Simulation summary

According to PBEsol on HSE06 geometries, a nearest-neighbor Zn_{Ga}–F_{O} pair in monoclinic gallium sesquioxide (charge +1, spin 1/2, on the Ga site with 4 O at a mean 1.84 Å and the O site with 3 Ga at a mean 1.91 Å, about C1 symmetry, nucleus: F with 1 Zn at 2.02 Å and 2 Ga at 2.07 to 2.10 Å, part of the defect, 3.1 Å from the atom with the most spin) (remark: in a test radical the isotropic part was over 25% off the all-electron value) has an isotropic ¹⁹F hyperfine coupling constant of -4.03 MHz and a ¹⁹F axial hyperfine parameter (A∥ − a_iso)/2 of 3.52 MHz.
According to r2SCAN on HSE06 geometries, a nearest-neighbor F_{i}–Ti_{Zr} pair in m-zirconium(IV) oxide (charge -2, spin 1/2, about C1 symmetry, nucleus: F with 3 Zr at 2.21 to 2.38 Å and 5 O at 2.30 to 2.53 Å, part of the defect, 3.26 Å from the atom with the most spin) (remark: in a test radical the isotropic part was over 25% off the all-electron value) has an isotropic ¹⁹F hyperfine coupling constant of 2.42 MHz and a ¹⁹F axial hyperfine parameter (A∥ − a_iso)/2 of 3.53 MHz.
According to PBEsol on HSE06 geometries, a nearest-neighbor P_{Si}–F_{O} pair in sinoite (disilicon dinitride oxide) (charge -1, spin 1/2, about C1 symmetry, nucleus: F with 1 Si at 1.59 Å, part of the defect, 3.33 Å from the atom with the most spin) (remark: this charge is never the stable one; in a test radical the isotropic part was over 25% off the all-electron value) has an isotropic ¹⁹F hyperfine coupling constant of -0.15 MHz and a ¹⁹F axial hyperfine parameter (A∥ − a_iso)/2 of 1.02 MHz.
At the r2SCAN on HSE06 geometries level, a nearest-neighbor F_{i}–Sc_{Ga} pair in gallium mononitride (GaN) (charge 0, spin 1/2, about Cs symmetry, nucleus: F with 1 Sc at 1.94 Å and 1 N at 2.17 Å, part of the defect, 2.17 Å from the atom with the most spin) (remark: this charge is never the stable one; in a test radical the isotropic part was over 25% off the all-electron value) shows an isotropic ¹⁹F hyperfine coupling constant of 330 MHz and a ¹⁹F axial hyperfine parameter (A∥ − a_iso)/2 of 154 MHz.
At the PBEsol on HSE06 geometries level, a nearest-neighbor Ge_{Al}–F_{O} pair in α-aluminum(III) oxide in #167 (charge -1, spin 1/2, about C1 symmetry, nucleus: F with 3 Al at 1.80 to 2.02 Å, part of the defect, 2.24 Å from the atom with the most spin) (remark: this charge is never the stable one; in a test radical the isotropic part was over 25% off the all-electron value) shows an isotropic ¹⁹F hyperfine coupling constant of -53.3 MHz and a ¹⁹F axial hyperfine parameter (A∥ − a_iso)/2 of 22.9 MHz.
According to r2SCAN on HSE06 geometries, a nearest-neighbor Sc_{Mg}–F_{O} pair in magnesium monoxide (MgO) (charge +1, spin 1/2, about C2v symmetry, nucleus: F with 5 Mg at 2.08 to 2.24 Å and 1 Sc at 2.26 Å, part of the defect, 2.26 Å from the atom with the most spin) (remark: in a test radical the isotropic part was over 25% off the all-electron value) has an isotropic ¹⁹F hyperfine coupling constant of 47.2 MHz and a ¹⁹F axial hyperfine parameter (A∥ − a_iso)/2 of 32.0 MHz.